DFT results

Q: What does B3LYP-D4/C-PCM with no outer waters give for aqueous [IrCl(H2O)5]²⁺ (octahedral, singlet) (remark: a structure keeps a stray imaginary mode)?
A: The O-H bond length of the most positive H is 0.976 Å, the zero-point energy is 343.9 kJ/mol and the coordination number of Ir is 6.

Q: What does B3LYP-D4/C-PCM with no outer waters give for [Pb(C₃H₄N₂)(OH)(H₂O)₂]+ (solvent: water) (distorted seesaw, singlet, ligand bound by 1 ring N, protonated at ring N; ligand, in any protonation state: pyrazole)?
A: The O-H bond length of the most positive H is 0.971 Å, the zero-point energy is 344.2 kJ/mol and the coordination number of Pb is 4.

Task: estimate the B3LYP-D4/C-PCM with no outer waters result for [Zn(C₅H₇O₂)(OH)(H₂O)₃](aq) (octahedral, singlet, ligand bound by 2 carbonyl O; ligand, in any protonation state: acetylacetonate).
Answer: O-H bond length of the most positive H 0.970 Å, zero-point energy 509.4 kJ/mol and coordination number of Zn 6

Q: What does B3LYP-D4/C-PCM with no outer waters give for [RuF(OH)₄(H₂O)]- in aqueous media (octahedral, S = 1)?
A: The O-H bond length of the most positive H is 0.973 Å, the zero-point energy is 211.3 kJ/mol and the coordination number of Ru is 6.

Task: estimate the B3LYP-D4/C-PCM with no outer waters result for [SbF(OH)₂(H₂O)](aq) (SS-4 geometry, singlet spin state).
Answer: O-H bond length of the most positive H 0.971 Å, zero-point energy 132.7 kJ/mol and coordination number of Sb 4

Q: What does B3LYP-D4/C-PCM with no outer waters give for [Sn(C₂H₄O₂)(OH)(H₂O)₂]+ (solvent: water) (distorted seesaw, singlet, ligand bound by 1 carboxyl O, protonated at carboxyl O; ligand, in any protonation state: acetate)?
A: The O-H bond length of the most positive H is 0.973 Å, the zero-point energy is 320.3 kJ/mol and the coordination number of Sn is 4.

Q: What does B3LYP-D4/C-PCM with no outer waters give for [CoCl₂(H₂O)₄](aq) (S = 3/2 state in an octahedral environment)?
A: The O-H bond length of the most positive H is 0.971 Å, the zero-point energy is 259.9 kJ/mol and the coordination number of Co is 6.

Task: estimate the B3LYP-D4/C-PCM with no outer waters result for [In(NH₃)₅(H₂O)]³⁺(aq) (octahedral, spin multiplicity 1).
Answer: O-H bond length of the most positive H 0.972 Å, zero-point energy 567.4 kJ/mol and coordination number of In 6

Task: estimate the B3LYP-D4/C-PCM with no outer waters result for [Al(C₂H₃O₂)₂(H₂O)₄]+ (solvent: water) (octahedral, singlet, ligand bound by 2 carboxyl O; ligand, in any protonation state: acetate).
Answer: O-H bond length of the most positive H 0.972 Å, zero-point energy 537.8 kJ/mol and coordination number of Al 6

Task: estimate the B3LYP-D4/C-PCM with no outer waters result for aqueous [Cu(C4H4O5)(H2O)5] (octahedral, doublet, ligand bound by 1 carboxyl O, protonated at alcohol O; ligand, in any protonation state: L-malate).
Answer: O-H bond length of the most positive H 0.972 Å, zero-point energy 551.8 kJ/mol and coordination number of Cu 6

Task: estimate the B3LYP-D4/C-PCM with no outer waters result for aqueous [WO2F2(OH)(H2O)]⁻ (distorted octahedral, singlet).
Answer: O-H bond length of the most positive H 0.971 Å, zero-point energy 124.4 kJ/mol and coordination number of W 6

Q: What does B3LYP-D4/C-PCM with no outer waters give for aqueous [TeO(C2O4)(OH)3]⁻ (distorted octahedral, singlet, ligand bound by 2 carboxyl O; ligand, in any protonation state: oxalate)?
A: The O-H bond length of the most positive H is 0.976 Å, the zero-point energy is 182.2 kJ/mol and the coordination number of Te is 6.

Q: What does B3LYP-D4/C-PCM with no outer waters give for [WO₂(H₃SiO₄)₂(H₂O)₂](aq) (distorted octahedral, singlet, ligand bound by 2 O, protonated at O ×6; ligand, in any protonation state: silicate)?
A: The O-H bond length of the most positive H is 0.969 Å, the zero-point energy is 396.7 kJ/mol and the coordination number of W is 6.

Task: estimate the B3LYP-D4/C-PCM with no outer waters result for [Nb(C₄H₄O₆)(OH)₃(H₂O)](aq) (distorted octahedral, singlet, ligand bound by 1 alcohol O and 1 carboxyl O, protonated at alcohol O and carboxyl O; ligand, in any protonation state: L-tartrate).
Answer: O-H bond length of the most positive H 0.970 Å, zero-point energy 412.2 kJ/mol and coordination number of Nb 6

Q: What does B3LYP-D4/C-PCM with no outer waters give for [Ti(C₇H₄O₃)(OH)₂(H₂O)₂](aq) (distorted octahedral, singlet, ligand bound by 1 carboxyl O and 1 phenolic O; ligand, in any protonation state: salicylate)?
A: The O-H bond length of the most positive H is 0.972 Å, the zero-point energy is 451.5 kJ/mol and the coordination number of Ti is 6.

Q: What does B3LYP-D4/C-PCM with no outer waters give for [Pt(OH)(H₂O)₃]+ (solvent: water) (singlet square-planar complex)?
A: The O-H bond length of the most positive H is 0.976 Å, the zero-point energy is 236.4 kJ/mol and the coordination number of Pt is 4.